First-principles data

β-silicon nitride, V$_{\mathrm{N}}$-B$_{\mathrm{Si}}$ complex, charge 0, Cs symmetry, local vibrational mode: the only one, mainly a stretch of N-B
functional: DFT-r2SCAN
remark: may lie within the host's longitudinal optical band
share of the mode's kinetic energy (on the defect's B): 0.50
share of the mode's kinetic energy (on an N 1.47 Å from the defect's B): 0.27
share of the mode's kinetic energy (on an N 1.50 Å from the defect's B, the higher in share of 2 such): 0.03
share of the mode's kinetic energy (on an N 1.50 Å from the defect's B, the lower in share of 2 such): 0.02
angle of the motion from the c axis (for the defect's B): 88 degrees

diamond cubic Si in Fd-3m, Te on Si's site next to interstitial C, charge +2, C1 symmetry, local vibrational mode: the 2nd highest of 5
functional: DFT-r2SCAN
share of the mode's kinetic energy (on the defect's C): 0.72
share of the mode's kinetic energy (on a Si 1.95 Å from the defect's C): 0.11
share of the mode's kinetic energy (on a Si 1.93 Å from the defect's C): 0.06
share of the mode's kinetic energy (on a Si 1.91 Å from the defect's C): 0.05
share of the mode's kinetic energy (on a Si 1.80 Å from the defect's C): 0.04
angle of the motion from a ⟨111⟩ direction (for the defect's C): 18 degrees

4H-silicon carbide in P6$_{3}$mc, complex formed by a carbon interstitial and a vanadium substitutional on silicon, 4H polytype, charge -1, C3v symmetry, local vibrational mode: the only one, an asymmetric C-C-V stretch
functional: DFT-r2SCAN
share of the mode's kinetic energy (on the defect's C): 0.71
share of the mode's kinetic energy (on a C 1.38 Å from the defect's C): 0.26
share of the mode's kinetic energy (on a V 1.62 Å from the defect's C): 0.03
angle of the motion from the c axis (for the defect's C): 0 degrees

α-quartz silica, point defect H$_{\mathrm{i}}$, charge -1, C1 symmetry, local vibrational mode: the 3rd highest of 3, in a phonon gap
functional: DFT-r2SCAN
share of the mode's kinetic energy (on the defect's H): 0.39
share of the mode's kinetic energy (on a nearby O, the higher in share of 2 such): 0.22
share of the mode's kinetic energy (on a nearby O, the lower in share of 2 such): 0.12
share of the mode's kinetic energy (on a nearby Si): 0.11
share of the mode's kinetic energy (on a Si 1.51 Å from the defect's H): 0.03
angle of the motion from the c axis (for the defect's H): 74 degrees

monoclinic hafnium oxide in P2$_{1}$/c, H$_{\mathrm{i}}$-V$_{\mathrm{O}}$ complex, charge +1, at a 3-fold site of O, C1 symmetry, local vibrational mode: the highest of 2
functional: DFT-r2SCAN
remark: the H fills the vacancy
share of the mode's kinetic energy (on the defect's H): 0.98

alpha-gallium nitride, H$_{\mathrm{i}}$-V$_{\mathrm{N}}$ complex, charge +2, C3v symmetry, local vibrational mode: the 2nd highest of 2
functional: DFT-r2SCAN
remark: the H fills the vacancy; may lie within the host's longitudinal optical band
share of the mode's kinetic energy (on the defect's H): 0.53
share of the mode's kinetic energy (on a nearby N, the higher in share of 2 such): 0.07
share of the mode's kinetic energy (on a nearby N, the lower in share of 2 such): 0.02
angle of the motion from the c axis (for the defect's H): 9 degrees